First-principles data

Na3Sr3Zn3BiAs2 (space group Imm2, #44) / PET-OMat-S (machine-learned potential) / G_VRH 15.72 GPa / polycrystalline Young's modulus (Hill) 40.05 GPa / frequency of the highest optical mode at Γ in the computed cell 174.6 cm⁻¹ / enthalpy of mixing ΔH_mix from the F-43m end members NaSrZnBi and NaSrZnAs -3.531 meV atom⁻¹ / Poisson's ratio (Voigt–Reuss–Hill average) 0.274 / longitudinal acoustic velocity (polycrystalline average) 3.348 km s⁻¹
Rb4AuBr3 (space group Cmmm) / GGA-PBEsol / G_VRH 6.44 GPa / polycrystalline Young's modulus (Hill) 16.61 GPa / Poisson's ratio (Voigt–Reuss–Hill average) 0.290 / longitudinal acoustic velocity (polycrystalline average) 2.330 km s⁻¹ / v_t (polycrystal) 1.267 km s⁻¹
Sr2TlIO6 (space group R3) / GGA-PBEsol / G_VRH 24.54 GPa / polycrystalline Young's modulus (Hill) 63.97 GPa / elastic stiffness constant C11 122.9 GPa / elastic stiffness constant C12 67.65 GPa / elastic stiffness constant C13 36.53 GPa
Ti2Hf3CN4 (space group P-6m2) / PET-OMat-S (machine-learned potential) / G_VRH 90.27 GPa / polycrystalline Young's modulus (Hill) 238.8 GPa / elastic stiffness constant C11 407.9 GPa / elastic stiffness constant C12 122.2 GPa / elastic stiffness constant C13 96.61 GPa / elastic stiffness constant C33 590.9 GPa
Pd2Pt3Ag4 (space group Fmm2, #42) / MACE-MPA-0 (machine-learned potential) / G_VRH 43.50 GPa / polycrystalline Young's modulus (Hill) 117.8 GPa / frequency of the highest optical mode at Γ in the computed cell 162.5 cm⁻¹ / enthalpy of mixing ΔH_mix from the I4/mmm end members Pd5Ag4 and Pt5Ag4 2.760 meV atom⁻¹ / Poisson's ratio (Voigt–Reuss–Hill average) 0.355 / longitudinal acoustic velocity (polycrystalline average) 3.741 km s⁻¹
CaMg2NSb (space group P4/mmm, #123) / GGA-PBEsol / G_VRH 58.05 GPa / polycrystalline Young's modulus (Hill) 137.8 GPa / elastic stiffness constant C11 137.9 GPa / elastic stiffness constant C12 61.98 GPa / elastic stiffness constant C13 29.41 GPa / elastic stiffness constant C33 145.0 GPa
MgHg2Zn5Te8 (space group P3m1) / PET-OMAD-S+D3(BJ) (machine-learned potential) / G_VRH 16.86 GPa / polycrystalline Young's modulus (Hill) 45.38 GPa / elastic stiffness constant C11 71.67 GPa / elastic stiffness constant C12 39.48 GPa / elastic stiffness constant C13 33.23 GPa / elastic stiffness constant C33 85.77 GPa
YIn2BiSeS3 (space group Pm) / PET-OMAD-S (machine-learned potential) / G_VRH 19.22 GPa / polycrystalline Young's modulus (Hill) 49.66 GPa / Poisson's ratio (Voigt–Reuss–Hill average) 0.292 / longitudinal acoustic velocity (polycrystalline average) 3.393 km s⁻¹ / v_t (polycrystal) 1.839 km s⁻¹ / Debye temperature from elastic constants 207.1 K
Ru4Ni3PdP4 (space group P-43m) / GGA-PBEsol / G_VRH 95.83 GPa / polycrystalline Young's modulus (Hill) 254.0 GPa / frequency of the highest optical mode at Γ in the computed cell 464.3 cm⁻¹ / enthalpy of mixing ΔH_mix from the F-43m end members RuPdP and RuNiP 14.54 meV atom⁻¹ / Poisson's ratio (Voigt–Reuss–Hill average) 0.325 / longitudinal acoustic velocity (polycrystalline average) 6.551 km s⁻¹
Be2CdSe2Te (space group Cmc2_1, #36) / PET-MAD-S 1.6 (machine-learned potential) / G_VRH 31.21 GPa / polycrystalline Young's modulus (Hill) 79.73 GPa / Poisson's ratio (Voigt–Reuss–Hill average) 0.277 / longitudinal acoustic velocity (polycrystalline average) 4.406 km s⁻¹ / v_t (polycrystal) 2.445 km s⁻¹ / Debye temperature from elastic constants 289.1 K
Zn3GaN4 (space group P-43m) / PET-OMAD-S (machine-learned potential) / G_VRH 37.92 GPa / polycrystalline Young's modulus (Hill) 104.9 GPa / frequency of the highest optical mode at Γ in the computed cell 606.1 cm⁻¹ / enthalpy of mixing ΔH_mix from the F-43m end members ZnN and GaN 18.36 meV atom⁻¹ / Poisson's ratio (Voigt–Reuss–Hill average) 0.383 / longitudinal acoustic velocity (polycrystalline average) 5.869 km s⁻¹
Rb3Cr3Te5S (space group Cm, #8) / PET-OMat-S (machine-learned potential) / G_VRH 18.05 GPa / polycrystalline Young's modulus (Hill) 46.06 GPa / frequency of the highest optical mode at Γ in the computed cell 242.9 cm⁻¹ / enthalpy of mixing ΔH_mix from the R3m end members RbCrS2 and RbCrTe2 26.02 meV atom⁻¹ / Poisson's ratio (Voigt–Reuss–Hill average) 0.276 / longitudinal acoustic velocity (polycrystalline average) 3.405 km s⁻¹
Pd2AuZn6 (space group P-62m, #189) / MACE-MPA-0 (machine-learned potential) / G_VRH 22.35 GPa / polycrystalline Young's modulus (Hill) 62.44 GPa / elastic stiffness constant C11 151.0 GPa / elastic stiffness constant C12 111.8 GPa / elastic stiffness constant C13 68.92 GPa / elastic stiffness constant C33 124.5 GPa
CuAu-type CuGaSe2 / PET-OMAD-S (machine-learned potential) / G_VRH 27.19 GPa / polycrystalline Young's modulus (Hill) 71.88 GPa / elastic stiffness constant C11 108.5 GPa / elastic stiffness constant C12 36.49 GPa / elastic stiffness constant C13 56.33 GPa / elastic stiffness constant C33 88.83 GPa
Zr3SiSe (space group Cmcm, #63) / MACE-MPA-0 (machine-learned potential) / G_VRH 51.96 GPa / polycrystalline Young's modulus (Hill) 135.0 GPa / Poisson's ratio (Voigt–Reuss–Hill average) 0.299 / longitudinal acoustic velocity (polycrystalline average) 5.418 km s⁻¹ / v_t (polycrystal) 2.902 km s⁻¹ / Debye temperature from elastic constants 352.6 K
Cs2Ni3Se4 (space group Fmmm, #69) / GGA-PBEsol / G_VRH 9.86 GPa / polycrystalline Young's modulus (Hill) 25.63 GPa / Poisson's ratio (Voigt–Reuss–Hill average) 0.299 / longitudinal acoustic velocity (polycrystalline average) 2.528 km s⁻¹ / v_t (polycrystal) 1.353 km s⁻¹
V2NiPd5 (space group I4/mmm) / PET-OMat-S (machine-learned potential) / G_VRH 83.49 GPa / polycrystalline Young's modulus (Hill) 216.7 GPa / frequency of the highest optical mode at Γ in the computed cell 245.7 cm⁻¹ / enthalpy of mixing ΔH_mix from the Pm-3m end members VPd3 and VNi3 31.07 meV atom⁻¹ / Poisson's ratio (Voigt–Reuss–Hill average) 0.298 / longitudinal acoustic velocity (polycrystalline average) 5.362 km s⁻¹
Be2CuInS4 (space group I-42m, #121) / PET-MAD-S 1.6 (machine-learned potential) / G_VRH 40.35 GPa / polycrystalline Young's modulus (Hill) 104.3 GPa / elastic stiffness constant C11 115.8 GPa / elastic stiffness constant C12 61.56 GPa / elastic stiffness constant C13 68.22 GPa / elastic stiffness constant C33 126.5 GPa
Hg3Zn4Se7 (space group R3) / GGA-PBEsol / G_VRH 21.40 GPa / polycrystalline Young's modulus (Hill) 57.22 GPa / elastic stiffness constant C11 92.63 GPa / elastic stiffness constant C12 43.84 GPa / elastic stiffness constant C13 38.46 GPa
AgCuIn2Te4 (space group I-42m, #121) / LDA / G_VRH 17.91 GPa / polycrystalline Young's modulus (Hill) 48.49 GPa / elastic stiffness constant C11 70.26 GPa / elastic stiffness constant C12 47.28 GPa / elastic stiffness constant C13 48.16 GPa / elastic stiffness constant C33 69.70 GPa
Ta2ZrTiN4 (space group P3m1, #156) / PET-OMAD-S (machine-learned potential) / G_VRH 155.2 GPa / polycrystalline Young's modulus (Hill) 392.0 GPa / elastic stiffness constant C11 497.8 GPa / elastic stiffness constant C12 166.1 GPa / elastic stiffness constant C13 162.9 GPa / elastic stiffness constant C33 501.2 GPa
Li5InO4 (space group P2/m, #10) / SevenNet-l3i5 (machine-learned potential) / G_VRH 53.18 GPa / polycrystalline Young's modulus (Hill) 134.1 GPa / Poisson's ratio (Voigt–Reuss–Hill average) 0.261 / longitudinal acoustic velocity (polycrystalline average) 6.647 km s⁻¹ / v_t (polycrystal) 3.783 km s⁻¹ / Debye temperature from elastic constants 590.2 K
Ga3NPAs (space group Imm2, #44) / r²SCAN / G_VRH 61.99 GPa / polycrystalline Young's modulus (Hill) 154.7 GPa / Poisson's ratio (Voigt–Reuss–Hill average) 0.248 / H_V (empirical estimate) 9.361 GPa / longitudinal acoustic velocity (polycrystalline average) 5.988 km s⁻¹
CaBiPO6 (space group P312, #149) / GGA-PBEsol / G_VRH 52.97 GPa / polycrystalline Young's modulus (Hill) 137.1 GPa / elastic stiffness constant C11 256.0 GPa / elastic stiffness constant C12 132.5 GPa / elastic stiffness constant C13 50.60 GPa
K5AgO2S (space group P4/mmm) / GGA-PBEsol / G_VRH 12.18 GPa / polycrystalline Young's modulus (Hill) 31.76 GPa / elastic stiffness constant C11 50.16 GPa / elastic stiffness constant C12 7.67 GPa / elastic stiffness constant C13 15.72 GPa
pyrite-type SiN2 / PET-OMAD-S (machine-learned potential) / G_VRH 338.5 GPa / polycrystalline Young's modulus (Hill) 762.0 GPa / elastic stiffness constant C11 730.0 GPa / elastic stiffness constant C12 143.8 GPa / elastic stiffness constant C44 372.6 GPa / Poisson's ratio (Voigt–Reuss–Hill average) 0.126
NbAlC (space group P4/nmm) / PET-MAD-S 1.6 (machine-learned potential) (remark: doubtful: the cell is unstable against strain in DFT) / G_VRH 88.91 GPa / polycrystalline Young's modulus (Hill) 230.7 GPa / elastic stiffness constant C11 315.2 GPa / elastic stiffness constant C12 200.8 GPa / elastic stiffness constant C13 124.1 GPa / elastic stiffness constant C33 233.5 GPa
KAlS2 (space group C2) / PET-MAD-S 1.6 (machine-learned potential) / G_VRH 7.92 GPa / polycrystalline Young's modulus (Hill) 20.70 GPa / Poisson's ratio (Voigt–Reuss–Hill average) 0.307 / longitudinal acoustic velocity (polycrystalline average) 3.992 km s⁻¹ / v_t (polycrystal) 2.108 km s⁻¹ / Debye temperature from elastic constants 225.0 K
SrHfNb2O8 (space group C2/m, #12) / GGA-PBEsol / G_VRH 26.62 GPa / polycrystalline Young's modulus (Hill) 67.50 GPa / frequency of the highest optical mode at Γ in the computed cell 905.9 cm⁻¹ / Poisson's ratio (Voigt–Reuss–Hill average) 0.268 / longitudinal acoustic velocity (polycrystalline average) 4.168 km s⁻¹ / v_t (polycrystal) 2.346 km s⁻¹
Be2Cd2ZnHgS6 (space group Cm) / PET-OMAD-S (machine-learned potential) / G_VRH 24.42 GPa / polycrystalline Young's modulus (Hill) 65.39 GPa / frequency of the highest optical mode at Γ in the computed cell 596.1 cm⁻¹ / enthalpy of mixing ΔH_mix from the P3m1 end members BeCdHgS3 and BeCdZnS3 0.326 meV atom⁻¹ / Poisson's ratio (Voigt–Reuss–Hill average) 0.339 / longitudinal acoustic velocity (polycrystalline average) 4.562 km s⁻¹
Ti3Ge (space group Pm-3m, #221) / PET-MAD-S 1.6 (machine-learned potential) / G_VRH 28.17 GPa / polycrystalline Young's modulus (Hill) 77.20 GPa / elastic stiffness constant C11 108.7 GPa / elastic stiffness constant C12 94.28 GPa / elastic stiffness constant C44 63.38 GPa / Poisson's ratio (Voigt–Reuss–Hill average) 0.370
CaCu4Sn (space group F-43m, #216) / HSE / G_VRH 48.82 GPa / polycrystalline Young's modulus (Hill) 122.9 GPa / elastic stiffness constant C11 136.8 GPa / elastic stiffness constant C12 58.98 GPa / elastic stiffness constant C44 56.81 GPa / Poisson's ratio (Voigt–Reuss–Hill average) 0.259